DFT results

thallium impurity at the CSL Σ5 (310)[001] symmetric tilt boundary in fcc gold, solute swapped for an Au atom 1.4 Å from the plane of the boundary, one per 0.54 nm² of boundary area
functional: r2SCAN
remark: this method missed its lab check
solute binding energy relative to a substitutional site in bulk Au, negative if bound: -0.76 eV